First-principles data

| Crystal | Symmetry | System | Method | Remark | Result |
|---|---|---|---|---|---|
| titanium silicide TiSi2 | Cmcm | vacancy-assisted molybdenum migration, substituting for Ti, with an Ti vacancy partner, cell setting a < c < b, rich conditions bounded by the elemental phases or by spontaneous vacancy formation, other compounds neglected | r2SCAN meta-GGA | this method missed its lab check; diffusion in real samples may be far faster | Ti-rich activation energy for diffusion via equilibrium vacancies 7.80 eV; Si-rich activation energy for diffusion via equilibrium vacancies 6.39 eV |
| intermetallic PtAl2 | Fm-3m | vacancy-assisted osmium migration, Al-substitutional, in a pair with V_Al, rich limits at Δμ_i = 0 or zero vacancy formation energy, whichever is reached first, without other compounds | RPBE on r2SCAN geometries | the same calculation in r2SCAN missed its lab check; diffusion in real samples may be far faster | Pt-rich activation energy for diffusion via equilibrium vacancies 2.27 eV; Al-rich activation energy for diffusion via equilibrium vacancies 3.59 eV |
| Au | Fm-3m | vacancy-assisted nickel migration, substitutional on the Au site, paired with V_Au | RPBE on r2SCAN geometries | the same calculation in r2SCAN missed its lab check on differences between solutes | diffusion activation energy at the equilibrium vacancy concentration 1.02 eV; E_a for diffusion at constant c_v 0.74 eV |
| intermetallic Ru2Al3 | I4/mmm | vacancy-assisted silicon migration, initial Si substitution on the Ru sublattice with an Ru vacancy, most stable pair places Si on an Al site, chemical-potential bounds set by the pure elements or zero vacancy formation energy, no other compounds considered | optB86b-vdW on r2SCAN geometries | the same calculation in r2SCAN missed its lab check; may not be converged with the cell's size; an upper bound; diffusion in real samples may be far faster | Ru-rich activation energy for diffusion via equilibrium vacancies 4.38 eV; Al-rich activation energy for diffusion via equilibrium vacancies 2.71 eV |